Simulation summary

DFT (PBEsol) gives Y3Sc2AlN6 (C2/m) (remark: without LO-TO splitting) an ω$_{max}$(Γ) of 623 cm^-1.
DFT (PBEsol) predicts that Mg3CdO4 (Pmmm) (remark: without LO-TO splitting) has an ω$_{max}$(Γ) of 570 cm^-1.